Crystal & Space group & Case & Functional & Remark & Valence band maximum below the vacuum level [eV] \\
\hline
CdHg2Se2Te & Cmc21 & (110) surface, 13.2 Å film & DFT (PBEsol) & - & 5.26 \\
HfZr2S6 & R-3 & sheet, 2 layers & r2SCAN+D3(BJ) & - & 6.75 \\
Cu2GeS3 & Imm2 & (100) surface, 9.4 Å film & r2SCAN+SOC & - & 5.29 \\
Sn$_{2}$GeSi$_{2}$ & C2/m, monoclinic & (110) slab, H-terminated 8.2 Å slab & DFT-LDA & - & 4.78 \\
Rb$_{2}$PdF$_{6}$ & Fm$\bar{3}$m, cubic & (111) slab, 19.8 Å thick & DFT (r2SCAN) & - & 7.40 \\
LiH$_{2}$N & - & neutral H vacancy (V$_\text{H}$) in a sheet, 48 atoms per supercell & hybrid DFT (HSE06) & - & 5.22 \\
CaInClBr$_{2}$ & Cmcm, orthorhombic & (100) slab, 8.5 Å thick & DFT (PBEsol) & - & 5.53 \\
rhombohedral SnFeLa₂O₆ & R3̄, No. 148 & (112̄0) slab, slab thickness = 11.6 Å & r2SCAN+rVV10 & not the ground state & 5.10 \\
Zn2SiO4 & I-42m & (101) surface, 8.1 Å film & DFT-LDA & - & 7.33 \\
Pb$_{5}$S$_{2}$Se$_{3}$ & Immm, orthorhombic & (010) slab, 12.1 Å thick & DFT (r2SCAN) & - & 4.62 \\
VO2 & Cmcm & (010) surface, 10.4 Å film & DFT (r2SCAN) & - & 3.77 \\
NaCaCoH$_{6}$ & F$\bar{4}$3m, cubic & (110) slab, 4.9 Å thick & TASK & - & 4.51 \\
CsHO & Pnma, orthorhombic & (010) slab, 8.6 Å thick & hybrid DFT (HSE06) & - & 4.25 \\
WO2Cl2 & Cc & sheet, 1 layer & DFT-LDA & - & 7.89 \\
BeCd$_{2}$SeTe$_{2}$ & Imm2, orthorhombic & (010) slab, 4.3 Å thick & HSEsol & - & 5.40 \\
MoSTe & Imm2, orthorhombic & 2D sheet, 1 ML & rev-vdW-DF2 & - & 5.38 \\
CoAsO4 & Imma & (110) surface, 10.0 Å film & HSE12 & - & 8.29 \\
Sr$_{2}$OTe & Cmcm, orthorhombic & (110) slab, 12.2 Å thick & DFT-LDA & - & 4.56 \\
K$_{5}$AuCl$_{4}$ & C2/m, monoclinic & (010) slab, 6.7 Å thick & HISS+SOC & - & 5.00 \\
Sr$_{2}$Ca$_{2}$Bi$_{2}$S & I4/mmm, tetragonal & (100) slab, 10.3 Å thick & BEEF-vdW & - & 3.45 \\
TiTaO$_{4}$ & P2$_{1}$/c, monoclinic & (001) slab, 10.1 Å thick & DFT (r2SCAN) & - & 4.40 \\
Ba$_{2}$CdAsBi & Cmc2$_{1}$, orthorhombic & (100) slab, 4.7 Å thick & DFT (PBEsol) & - & 2.49 \\
HfZrS$_{4}$ & C2/c, monoclinic & 2D sheet, 2 layers thick & rev-vdW-DF2 & - & 6.62 \\
LuYO$_{4}$ & Cm, monoclinic & (010) slab, 9.1 Å thick & TM & - & 3.97 \\